Simulation summary

compound & space group & system & theory & remark & result \\
\hline
OH-terminated α-cristobalite SiO$_2$(101) bearing 4.9 single Si–OH groups per square nanometer & - & C atom (bonded to H, 2 C and Mg; one of 7 alike) of intact adsorbed MgCp2, coverage 0.61 per nm² & r2SCAN on r2SCAN+rVV10 geometries & partly dissociated, with a bond stretched by over 18% & ground-state Bader charge of C -0.23 e; Bader charge on C in the core-hole state, including the charge of the hole -1.30 e; Bader electrons gained by the adsorbate upon core-hole creation (overestimates the charge transfer) 0.06; range of initial-state C 1s core-level shifts among like atoms (max − min) 0.28 eV \\
hydroxylated (-111) surface of monoclinic HfO$_2$ with 2.3 terminal and 2.3 bridging OH groups per nm² & - & C atom (bonded to O, and to Hf of the surface) of intact adsorbed CO, coverage 0.76 per nm² & r2SCAN on r2SCAN+rVV10 geometries & - & ground-state Bader charge of C 1.13 e \\
O-covered Ir(111) (0.25 ML, fcc sites, 2×2) & - & C atom (in C9H15Pt; bonded to H, 2 C and Pt, and to Ir of the surface) of the adsorbed product of the step Pt(MeCp)Me3 → C9H15Pt* + H* (Pt(MeCp)Me3 dissociates at a C-H bond of the ring's methyl), coverage 0.98 per nm² & r2SCAN on r2SCAN+rVV10 geometries & the product may have lower forms & ground-state Bader charge of C -0.17 e; Bader charge on C in the core-hole state, including the charge of the hole -1.14 e; Bader electrons gained by the adsorbate upon core-hole creation (overestimates the charge transfer) 0.71 \\
amorphous InGaZnO$_4$ with 6.9 OH groups/nm² & - & C atom (bonded to 2 H, O and C) of intact adsorbed EtOH, coverage 0.86 per nm² & r2SCAN on r2SCAN+rVV10 geometries & one small patch, and a learned potential made the glass; the surface is metastable, as it has a lower form & ground-state Bader charge of C 0.53 e; Bader charge on C in the core-hole state, including the charge of the hole -0.59 e; Bader electrons gained by the adsorbate upon core-hole creation (overestimates the charge transfer) 0.15 \\
bare Ru(0001) & - & C atom (in C13H17HfO; bonded to 3 C and Hf; one of 2 alike) of reacted Hf(MeCp)2Me(OMe) (split into C13H17HfO (on Ru) and CH3 (on Ru)), coverage 0.63 per nm² & r2SCAN on r2SCAN+rVV10 geometries & other products may be lower & ground-state Bader charge of C -0.16 e; Bader charge on C in the core-hole state, including the charge of the hole -1.23 e; Bader electrons gained by the adsorbate upon core-hole creation (overestimates the charge transfer) 0.72; range of initial-state C 1s core-level shifts among like atoms (max − min) 0.07 eV \\
bare α-Al2O3(0001) & - & C atom (in C2H7Si; bonded to 3 H and Si; one of 2 alike) of reacted SiHMe3 (split into C2H7Si (on Al and O) and CH3 (on Al)), coverage 0.73 per nm² & r2SCAN on r2SCAN+rVV10 geometries & other products may be lower & ground-state Bader charge of C -0.78 e; Bader charge on C in the core-hole state, including the charge of the hole -1.43 e; Bader electrons gained by the adsorbate upon core-hole creation (overestimates the charge transfer) 0.12; range of initial-state C 1s core-level shifts among like atoms (max − min) 0.09 eV \\
Mo(110), with half a layer of O in threefold hollows (2×1) & - & C atom (bonded to 2 H and 2 C; C-C 1.51 to 1.52 Å) of intact adsorbed BuSH, coverage 0.89 per nm² & r2SCAN on r2SCAN+rVV10 geometries & at best metastable, as a reacted form is lower & ground-state Bader charge of C 0.02 e; Bader charge on C in the core-hole state, including the charge of the hole -1.08 e; Bader electrons gained by the adsorbate upon core-hole creation (overestimates the charge transfer) 0.38 \\
clean TiN(100) & - & C atom (bonded to O and 2 C, and to Ti of the surface) of intact adsorbed acetone, coverage 0.86 per nm² & r2SCAN on r2SCAN+rVV10 geometries & - & ground-state Bader charge of C 0.23 e; Bader charge on C in the core-hole state, including the charge of the hole -0.58 e; Bader electrons gained by the adsorbate upon core-hole creation (overestimates the charge transfer) 0.60 \\
germanium & Fd-3m, cubic & Ge-site C at the (111) ESF, charge 0 & r2SCAN (VASP) & - & Bader charge of C at the site nearest the fault plane -1.1 e; distance from C on the site closest to the fault plane to its nearest Ge neighbor 2.111 Å; off-center displacement of C at the site closest to the fault plane 0.00 Å; carbon Bader net charge away from the fault (bulk-like site) -1.1 e; smallest carbon–germanium separation well away from the fault 2.113 Å; distance of the C atom from its ideal site in the bulk-like region far from the fault 0.00 Å \\